Crystal & Symmetry & Functional & Result \\
\hline
TiNb2Rh9 & P4/mmm & r²SCAN & shear modulus 155 GPa; Young's modulus 389 GPa; Poisson ratio 0.26; density 11.2 g/cm³; hydrostatic bulk modulus 266 GPa; universal anisotropy index 0.33 \\
Li2ScSbO & P4/mmm & r²SCAN & states at Fermi level with spin-orbit coupling 0.02 per eV per atom \\
Fe$_4$La$_3$O$_{12}$Sr & No. 6 & r2SCAN+U & mean Bader charge (Sr) 1.62 e; mean Bader charge (La) 2.16 e; mean Bader charge (Fe) 1.91 e; mean Bader charge (O) -1.31 e \\
Cl$_6$InNpRb & No. 102 & r2SCAN+U & electrons per atom (filled shells, Np 5f) 3.8; band centre from the valence band top (filled shells, Np 5f) -1.44 eV; electrons per atom (filled shells, Cl 3p) 5.4; band centre from the valence band top (filled shells, Cl 3p) -2.23 eV \\
Sc$_4$Sn$_3$ & No. 220 & r²SCAN & states at the Fermi level 0.18 per eV per atom \\
As$_3$La$_8$NTe$_4$ & No. 166 & r2SCAN+rVV10 & computed band gap 0.00 eV \\
Mn$_3$O$_{10}$Sr$_4$ & No. 64 & r2SCAN+U & hole mass (along a) 9.4 m_e; hole mass (along c) 28 m_e \\
Cu$_3$Hf$_2$In$_2$Ni & No. 156 & r²SCAN & reflectance (450 nm) 47 %; reflectance (550 nm) 51 %; reflectance (633 nm) 48 %; reflectance (650 nm) 47 % \\